Simulation summary

vapor-phase conversion of ZrH<sub>2</sub>Cl<sub>2</sub> and BH<sub>3</sub> into ZrH<sub>3</sub>Cl and BH<sub>2</sub>Cl by exchange of ligands
functional: collision-limit rate theory on PW6B95-D3(BJ)//ωB97X-D3(BJ)
remark: not checked against measurements; no saddle was found, and the real rate may be far lower; the pair may be trapped as a complex
log10 of an upper bound on the high-pressure-limit rate coefficient in cm³ molecule⁻¹ s⁻¹ at 100 °C: -25.6
log10 of an upper bound on the high-pressure-limit rate coefficient in cm³ molecule⁻¹ s⁻¹ at 200 °C: -22.0
log10 of an upper bound on the high-pressure-limit rate coefficient in cm³ molecule⁻¹ s⁻¹ at 300 °C: -19.6
log10 of an upper bound on the high-pressure-limit rate coefficient in cm³ molecule⁻¹ s⁻¹ at 400 °C: -18.0

abstraction reaction CoH(PF<sub>3</sub>)<sub>4</sub> + CH<sub>3</sub> → Co(PF<sub>3</sub>)<sub>4</sub> + CH<sub>4</sub> in the gas phase
functional: collision theory for hard spheres 5 Å across
remark: not checked against measurements; no saddle was found, and the real rate may be far lower
log10 of an upper bound on the high-pressure-limit rate coefficient in cm³ molecule⁻¹ s⁻¹ at 100 °C: -9.2
log10 of an upper bound on the high-pressure-limit rate coefficient in cm³ molecule⁻¹ s⁻¹ at 200 °C: -9.2
log10 of an upper bound on the high-pressure-limit rate coefficient in cm³ molecule⁻¹ s⁻¹ at 300 °C: -9.1
log10 of an upper bound on the high-pressure-limit rate coefficient in cm³ molecule⁻¹ s⁻¹ at 400 °C: -9.1

vapor-phase conversion of ReCl<sub>5</sub> and AlI<sub>3</sub> into ReCl<sub>4</sub>I and AlClI<sub>2</sub> by exchange of ligands
functional: collision theory for hard spheres 5 Å across
remark: not checked against measurements; no saddle was found, and the real rate may be far lower
log10 of an upper bound on the high-pressure-limit rate coefficient in cm³ molecule⁻¹ s⁻¹ at 100 °C: -9.8
log10 of an upper bound on the high-pressure-limit rate coefficient in cm³ molecule⁻¹ s⁻¹ at 200 °C: -9.7
log10 of an upper bound on the high-pressure-limit rate coefficient in cm³ molecule⁻¹ s⁻¹ at 300 °C: -9.7
log10 of an upper bound on the high-pressure-limit rate coefficient in cm³ molecule⁻¹ s⁻¹ at 400 °C: -9.7

YCl<sub>3</sub> + CH<sub>3</sub>CH(CH<sub>3</sub>)OH → Y(CH<sub>3</sub>CH(CH<sub>3</sub>)O)Cl<sub>2</sub> + HCl (protonolysis, gas phase)
functional: collision-limit rate theory on PW6B95-D3(BJ)//ωB97X-D3(BJ)
remark: the same calculation in ωB97M-V missed its lab check on rates; no saddle was found, and the real rate may be far lower; the pair may be trapped as a complex
log10 of an upper bound on the high-pressure-limit rate coefficient in cm³ molecule⁻¹ s⁻¹ at 100 °C: -13.9
log10 of an upper bound on the high-pressure-limit rate coefficient in cm³ molecule⁻¹ s⁻¹ at 200 °C: -13.1
log10 of an upper bound on the high-pressure-limit rate coefficient in cm³ molecule⁻¹ s⁻¹ at 300 °C: -12.6
log10 of an upper bound on the high-pressure-limit rate coefficient in cm³ molecule⁻¹ s⁻¹ at 400 °C: -12.2

the gas-phase insertion WOCl4 + GeH2 → WO(GeH2Cl)Cl3
functional: collision theory for hard spheres 5 Å across
remark: not checked against measurements; no saddle was found, and the real rate may be far lower; may be far slower at low pressure
log10 of an upper bound on the high-pressure-limit rate coefficient in cm³ molecule⁻¹ s⁻¹ at 100 °C: -9.5
log10 of an upper bound on the high-pressure-limit rate coefficient in cm³ molecule⁻¹ s⁻¹ at 200 °C: -9.5
log10 of an upper bound on the high-pressure-limit rate coefficient in cm³ molecule⁻¹ s⁻¹ at 300 °C: -9.5
log10 of an upper bound on the high-pressure-limit rate coefficient in cm³ molecule⁻¹ s⁻¹ at 400 °C: -9.4

vapor-phase conversion of MoH<sub>3</sub>Cl and AlH<sub>3</sub> into MoH<sub>4</sub> and AlH<sub>2</sub>Cl by exchange of ligands
functional: collision-limit rate theory on ωB97M-V//ωB97X-D3(BJ)
remark: not checked against measurements; no saddle was found, and the real rate may be far lower; the pair may be trapped as a complex
log10 of an upper bound on the high-pressure-limit rate coefficient in cm³ molecule⁻¹ s⁻¹ at 100 °C: -9.4
log10 of an upper bound on the high-pressure-limit rate coefficient in cm³ molecule⁻¹ s⁻¹ at 200 °C: -9.4
log10 of an upper bound on the high-pressure-limit rate coefficient in cm³ molecule⁻¹ s⁻¹ at 300 °C: -9.4
log10 of an upper bound on the high-pressure-limit rate coefficient in cm³ molecule⁻¹ s⁻¹ at 400 °C: -9.4

vapor-phase conversion of Ta(C<sub>2</sub>H<sub>5</sub>)F<sub>4</sub> and Zn(C<sub>2</sub>H<sub>5</sub>)<sub>2</sub> into Ta(C<sub>2</sub>H<sub>5</sub>)<sub>2</sub>F<sub>3</sub> and Zn(C<sub>2</sub>H<sub>5</sub>)F by exchange of ligands
functional: collision-limit rate theory on PW6B95-D3(BJ)//ωB97X-D3(BJ)
remark: not checked against measurements; no saddle was found, and the real rate may be far lower; one step's saddle wasn't found in DFT
log10 of an upper bound on the high-pressure-limit rate coefficient in cm³ molecule⁻¹ s⁻¹ at 100 °C: -17.8
log10 of an upper bound on the high-pressure-limit rate coefficient in cm³ molecule⁻¹ s⁻¹ at 200 °C: -16.0
log10 of an upper bound on the high-pressure-limit rate coefficient in cm³ molecule⁻¹ s⁻¹ at 300 °C: -14.9
log10 of an upper bound on the high-pressure-limit rate coefficient in cm³ molecule⁻¹ s⁻¹ at 400 °C: -14.1

gas-phase ligand exchange ScCp2Cl + Zn(C2H5)2 → Sc(C2H5)Cp2 + Zn(C2H5)Cl
functional: collision-limit rate theory on r2SCAN-D4//ωB97X-D3(BJ)
remark: not checked against measurements; no saddle was found, and the real rate may be far lower
log10 of an upper bound on the high-pressure-limit rate coefficient in cm³ molecule⁻¹ s⁻¹ at 100 °C: -18.6
log10 of an upper bound on the high-pressure-limit rate coefficient in cm³ molecule⁻¹ s⁻¹ at 200 °C: -16.8
log10 of an upper bound on the high-pressure-limit rate coefficient in cm³ molecule⁻¹ s⁻¹ at 300 °C: -15.6
log10 of an upper bound on the high-pressure-limit rate coefficient in cm³ molecule⁻¹ s⁻¹ at 400 °C: -14.8

gas-phase oxidative addition CoCp(CO) + GeH4 → CoH(GeH3)Cp(CO)
functional: collision-limit rate theory on ωB97M-V//ωB97X-D3(BJ)
remark: this method missed its lab check on rates; no saddle was found, and the real rate may be far lower; needs a change of spin, so may be far slower; may be far slower at low pressure
log10 of the upper-bound rate coefficient in cm³/(molecule·s) at the high-pressure limit (HPL) for the singlet route at 100 °C: -9.5
log10 of the upper-bound rate coefficient in cm³/(molecule·s) at the high-pressure limit (HPL) for the singlet route at 200 °C: -9.5
log10 of the upper-bound rate coefficient in cm³/(molecule·s) at the high-pressure limit (HPL) for the singlet route at 300 °C: -9.5
log10 of the upper-bound rate coefficient in cm³/(molecule·s) at the high-pressure limit (HPL) for the singlet route at 400 °C: -9.7

gas-phase oxidative addition Ru(cymene) + HBr → RuH(cymene)Br, cymene: p-cymene
functional: collision theory for hard spheres 5 Å across
remark: not checked against measurements; no saddle was found, and the real rate may be far lower; needs a change of spin, so may be far slower; may be far slower at low pressure
upper bound on log10(k<sub>∞</sub>/cm³ molecule⁻¹ s⁻¹) on the triplet surface at 100 °C: -9.5
upper bound on log10(k<sub>∞</sub>/cm³ molecule⁻¹ s⁻¹) on the triplet surface at 200 °C: -9.5
upper bound on log10(k<sub>∞</sub>/cm³ molecule⁻¹ s⁻¹) on the triplet surface at 300 °C: -9.5
upper bound on log10(k<sub>∞</sub>/cm³ molecule⁻¹ s⁻¹) on the triplet surface at 400 °C: -9.4

gas-phase reaction NiCl<sub>2</sub> + H<sub>2</sub>O<sub>2</sub> → Ni(OOH)Cl + HCl
functional: collision-limit rate theory on PW6B95-D3(BJ)//ωB97X-D3(BJ)
remark: the same calculation in ωB97M-V missed its lab check on rates; no saddle was found, and the real rate may be far lower
log10 of an upper bound on the high-pressure-limit rate coefficient in cm³ molecule⁻¹ s⁻¹ at 100 °C: -14.8
log10 of an upper bound on the high-pressure-limit rate coefficient in cm³ molecule⁻¹ s⁻¹ at 200 °C: -13.6
log10 of an upper bound on the high-pressure-limit rate coefficient in cm³ molecule⁻¹ s⁻¹ at 300 °C: -12.7
log10 of an upper bound on the high-pressure-limit rate coefficient in cm³ molecule⁻¹ s⁻¹ at 400 °C: -12.1